{"formula": "Σ5 (310)[001] symmetric tilt grain boundary in bcc Mo", "case": "elongated normal to the grain boundary at 0 K with transverse dimensions constrained, 52-site bicrystal of least width 5.2 Å, boundaries separated by 13 Å, 450 eV plane-wave cutoff, strain based on the clean bicrystal's length, positive values tensile", "xc": "RPBE", "remark": "not fully relaxed", "normal stress (at 11.25% strain) [GPa]": 18.4, "normal stress (at 12% strain) [GPa]": 16.3}
{"formula": "Σ9 (114)[1-10] symmetric tilt grain boundary in bcc W", "case": "elongated normal to the grain boundary at 0 K with transverse dimensions constrained, 34-site bicrystal of least width 4.5 Å, boundaries separated by 13 Å, 520 eV plane-wave cutoff, strain based on the clean bicrystal's length, positive values tensile", "xc": "RPBE", "normal stress (at 0% strain) [GPa]": -0.3, "normal stress (at 3% strain) [GPa]": 10.6, "normal stress (at 6% strain) [GPa]": 19.4, "normal stress (at 9% strain) [GPa]": 26.2, "normal stress (at 12% strain) [GPa]": 30.4, "normal stress (at 13.5% strain) [GPa]": 31.1}
{"formula": "the Σ3 (111)[1-10] symmetric tilt grain boundary in fcc Cu", "case": "pulled along its normal at 0 K with the lateral lattice held, 12-site bicrystal 2.5 Å across at its narrowest with boundaries 12 Å apart, 450 eV cutoff, strain counted from the clean bicrystal's length, tension positive", "xc": "r²SCAN", "normal stress (at 18% strain) [GPa]": 24.5, "normal stress (at 18.75% strain) [GPa]": 24.7}
{"formula": "the Σ3 (111)[1-10] symmetric tilt grain boundary in CsCl-type IrAl", "case": "pulled along its normal at 0 K with the lateral lattice held, 32-site bicrystal 4.2 Å across at its narrowest with boundaries 14 Å apart, 450 eV cutoff, strain counted from the clean bicrystal's length, tension positive", "xc": "RPBE", "normal stress (at 15.75% strain) [GPa]": 25.2}
{"formula": "Σ5 (310)[001] symmetric tilt grain boundary in fcc Ag", "case": "elongated normal to the grain boundary at 0 K with transverse dimensions constrained, 40-site bicrystal of least width 4.1 Å, boundaries separated by 13 Å, 450 eV plane-wave cutoff, strain based on the clean bicrystal's length, positive values tensile", "xc": "PBEsol", "remark": "not fully relaxed", "normal stress (at 15% strain) [GPa]": 7.1}
{"formula": "Zr substituting for Al at the Σ9 (221)[1-10] symmetric tilt grain boundary in CsCl-type NiAl", "case": "one Zr per 0.25 nm² of grain boundary, 0 K tensile test along the boundary normal without Poisson contraction, 56-site bicrystal, smallest width 4.0 Å, boundary separation 14 Å, strain referenced to the pristine bicrystal length, tensile positive", "xc": "PBEsol", "remark": "a lower structure of the boundary may exist; not fully relaxed", "normal stress (at 25.5% strain) [GPa]": 13.9, "normal stress (at 27% strain) [GPa]": 13.6}
{"formula": "Σ7 (321)[-111] symmetric tilt grain boundary in fcc Au", "case": "elongated normal to the grain boundary at 0 K with transverse dimensions constrained, 44-site bicrystal of least width 5.1 Å, boundaries separated by 12 Å, 450 eV plane-wave cutoff, strain based on the clean bicrystal's length, positive values tensile", "xc": "RPBE", "normal stress (at 0% strain) [GPa]": -0.4, "normal stress (at 3% strain) [GPa]": 2.9, "normal stress (at 6% strain) [GPa]": 5.2, "normal stress (at 9% strain) [GPa]": 6.7, "normal stress (at 12% strain) [GPa]": 7.2, "normal stress (at 13.5% strain) [GPa]": 7.2}